{"compound": "monoclinic ZnGa2Cl4", "space_group": "P2_1/c, no. 14", "method": "derived from HSE06, and from the study of self-trapping (r2SCAN+rVV10, with the carrier's self-interaction removed)", "calculated band gap Eg less the depth of the STH state [eV]": 1.49}